Simulation summary

formula & space group & case & method & (0001) out-of-plane strain [%] \\
\hline
rhombohedral Ga$_{5}$In$_{2}$P$_{6}$Sb & R3m & (0001)-plane biaxial strain: +0.75% & HSE06 & -0.316 \\
Hf3SnSe7Te & P3m1 & +1.6% biaxial strain in the (0001) plane & r2SCAN+rVV10 & -0.918 \\
rhombohedral In$_{3}$Ga$_{4}$P$_{5}$As$_{2}$ & R3m & (0001)-plane biaxial strain: +3% & r2SCAN & -1.416 \\
rhombohedral SrB$_{2}$S$_{4}$ & R-3 & (0001)-plane biaxial strain: +1% & HSE06 & -0.756 \\
rhombohedral AuIrBa$_{2}$ & R3m & (0001)-plane biaxial strain: -2.4% & r2SCAN & 1.075 \\
MoCo3Si4 & R3 & -0.5% biaxial strain in the (0001) plane & r2SCAN & 0.414 \\
trigonal IrRuMoO$_{6}$ & P3m1 & (0001)-plane biaxial strain: -3.6% & PBEsol & 9.842 \\
hexagonal AlCoU & P-62m & (0001)-plane biaxial strain: +2.25% & PBEsol & -2.137 \\
InBP2 & P3m1 & +1.5% biaxial strain in the (0001) plane & r2SCAN & -0.449 \\
rhombohedral CrP$_{2}$Se$_{6}$ & R3 & (0001)-plane biaxial strain: -1.5% & r2SCAN+rVV10 & 0.730 \\
Hf3ZrS5Te3 & P3m1 & +1.6% biaxial strain in the (0001) plane & r2SCAN+D3(BJ) & -0.876 \\
trigonal VTiHfTe$_{6}$ & P3m1 & (0001)-plane biaxial strain: +1.6% & r2SCAN+D3(BJ) & -1.384 \\